compound	symmetry	functional	bulk modulus [GPa]	expt.
GdSeF	P4/nmm	r2SCAN	98	-
C11b molybdenum disilicide	-	r2SCAN+rVV10	223	bulk modulus 193.5 GPa (tetragonal, about 96% dense, 6.041 g/cc)
Ca4Ir6O19	I23	r2SCAN	92	-
tetragonal La2CoO4	I4/mmm	r2SCAN	157	-
Y3InTe2	Immm	r2SCAN+rVV10	61	-
Sm2Rh3Ge	R-3m	r2SCAN	143	-
Hf4S	P2/c	r2SCAN	122	-
molybdenum sesquisulfide (Mo2S3)	P21/m	r2SCAN	105	-
Cs6SiS4	P63mc	PBEsol	10	-
Sc6Al2C	Fm-3m	r2SCAN	78	-
Pa2ZnAl3	P63/mmc	r2SCAN	97	-
TaWO5	C2/c	r2SCAN+U	226	-
Sc2MgO	R-3m	r2SCAN	81	-
Ba3Nb4O12	Im-3m	r2SCAN	192	-
RuAsTe	P21/c	r2SCAN+rVV10	137	-
KHf4Se8	R-3m	r2SCAN	22	-
Ba3HfTa4O15	Pc	r2SCAN	163	-
HoY7O12	I212121	r2SCAN	150	-
NaTaB4	P6/mmm	r2SCAN	152	-
Y4ZrSi3	P-31m	r2SCAN	81	-
Fe8Co2Si	C2/m	r2SCAN	190	-
rock-salt lutetium monotelluride	-	r2SCAN	72	-
Ca3Pd7Si4	C2/m	r2SCAN	113	-
CuScS2	P3m1	r2SCAN	91	-